compound; space group; method; result
Sc2CrIr5B2; P4/mbm; r2SCAN meta-GGA; "Fermi-level DOS projected onto Sc 3d orbitals (per eV per Sc atom) 0.059; Fermi-level DOS projected onto Cr 3d orbitals (per eV per Cr atom) 0.31; Fermi-level DOS projected onto Ir 5d orbitals (per eV per Ir atom) 0.22; Fermi-level DOS projected onto B 2p orbitals (per eV per B atom) 0.056"
Au3Ga2; Pnma; r2SCAN meta-GGA; "Fermi-level DOS projected onto Au 5d orbitals (per eV per Au atom) 0.069; Fermi-level DOS projected onto Ga 4s orbitals (per eV per Ga atom) 0.095; Fermi-level DOS projected onto Ga 4p orbitals (per eV per Ga atom) 0.30"
Ni2FeTe6; C2/m; r2SCAN+rVV10; "Fermi-level DOS projected onto Ni 3d orbitals (per eV per Ni atom) 0.37; Fermi-level DOS projected onto Fe 3d orbitals (per eV per Fe atom) 0.68; Fermi-level DOS projected onto Te 5s orbitals (per eV per Te atom) 0.017; Fermi-level DOS projected onto Te 5p orbitals (per eV per Te atom) 0.36"
TiGeSi; Fdd2; r2SCAN meta-GGA; "Fermi-level DOS projected onto Ti 3d orbitals (per eV per Ti atom) 0.75; Fermi-level DOS projected onto Ge 4s orbitals (per eV per Ge atom) 0.014; Fermi-level DOS projected onto Ge 4p orbitals (per eV per Ge atom) 0.13; Fermi-level DOS projected onto Si 3p orbitals (per eV per Si atom) 0.13"
TaCoRuGa; F-43m; r2SCAN meta-GGA; "Fermi-level DOS projected onto Ta 5d orbitals (per eV per Ta atom) 0.35; Fermi-level DOS projected onto Co 3d orbitals (per eV per Co atom) 0.33; Fermi-level DOS projected onto Ru 4d orbitals (per eV per Ru atom) 0.31; Fermi-level DOS projected onto Ga 4s orbitals (per eV per Ga atom) 0.012; Fermi-level DOS projected onto Ga 4p orbitals (per eV per Ga atom) 0.18"
Pd3PtSb2; Cmc2_1; r2SCAN meta-GGA; "Fermi-level DOS projected onto Pd 4d orbitals (per eV per Pd atom) 0.15; Fermi-level DOS projected onto Pt 5d orbitals (per eV per Pt atom) 0.14; Fermi-level DOS projected onto Sb 5s orbitals (per eV per Sb atom) 0.047; Fermi-level DOS projected onto Sb 5p orbitals (per eV per Sb atom) 0.27"
YRhIn5; P4/mmm; r2SCAN meta-GGA; "Fermi-level DOS projected onto Y 4d orbitals (per eV per Y atom) 0.41; Fermi-level DOS projected onto Rh 4d orbitals (per eV per Rh atom) 0.33; Fermi-level DOS projected onto In 5s orbitals (per eV per In atom) 0.044; Fermi-level DOS projected onto In 5p orbitals (per eV per In atom) 0.21"
Mg2NiGe2; C2/m; r2SCAN meta-GGA; "Fermi-level DOS projected onto Ni 3d orbitals (per eV per Ni atom) 0.42; Fermi-level DOS projected onto Ge 4s orbitals (per eV per Ge atom) 0.033; Fermi-level DOS projected onto Ge 4p orbitals (per eV per Ge atom) 0.40"
MnCrS4; P2/m; r2SCAN+rVV10; "Fermi-level DOS projected onto Mn 3d orbitals (per eV per Mn atom) 0.078; Fermi-level DOS projected onto Cr 3d orbitals (per eV per Cr atom) 0.51; Fermi-level DOS projected onto S 3p orbitals (per eV per S atom) 0.37"
DyPt4In4; P6_3/mmc; r2SCAN meta-GGA; "Fermi-level DOS projected onto Dy 5d orbitals (per eV per Dy atom) 0.41; Fermi-level DOS projected onto Pt 5d orbitals (per eV per Pt atom) 0.20; Fermi-level DOS projected onto In 5s orbitals (per eV per In atom) 0.054; Fermi-level DOS projected onto In 5p orbitals (per eV per In atom) 0.37"
BaNi9P5; P6_3/mmc; r2SCAN meta-GGA; "Fermi-level DOS projected onto Ba 5d orbitals (per eV per Ba atom) 0.53; Fermi-level DOS projected onto Ni 3d orbitals (per eV per Ni atom) 0.59; Fermi-level DOS projected onto P 3p orbitals (per eV per P atom) 0.36"
Nb3Mo5; Im-3m; r2SCAN meta-GGA; "Fermi-level DOS projected onto Nb 4d orbitals (per eV per Nb atom) 0.31; Fermi-level DOS projected onto Mo 4d orbitals (per eV per Mo atom) 0.44"